| Formula | Symmetry | Theory | Result |
|---|---|---|---|
| Al₃N₈Nb₃ | P6̄, no. 174 | LDA | density ρ 4.154 g cm⁻³; mean nearest-neighbor separation 1.850 Å; unit-cell parameter a 8.200 Å; c-axis length 3.239 Å |
| Au₇NaO₄ | C2/m, no. 12 | SevenNet-l3i5 (machine-learned potential) | softest optical mode frequency at q = 0 (negative if unstable) 20.55 1/cm |